Task: estimate the HSE06 with spin–orbit coupling result for hole-type charge carriers in monoclinic Ba3B6O11F2 (space group #4) (remark: The holes are so heavy that they may hop rather than move in bands, which the calculation assumes).
Answer: Seebeck coefficient at 900 K and a carrier concentration of 1e+18 cm⁻³ 775 uV/K, Seebeck coefficient at 900 K and a carrier concentration of 1e+19 cm⁻³ 576 uV/K, Seebeck coefficient at 900 K and a carrier concentration of 1e+20 cm⁻³ 377 uV/K and Seebeck coefficient at 900 K and a carrier concentration of 1e+21 cm⁻³ 172 uV/K